{"compound": "cubic La3MgO", "space_group": "Pm-3m", "method": "r2SCAN", "V/N [Å³/atom]": 26.9}
{"compound": "tetragonal Zr3Si2", "space_group": "P4/mbm", "method": "r2SCAN+rVV10", "net magnetic moment μ [μB per atom]": 0.00}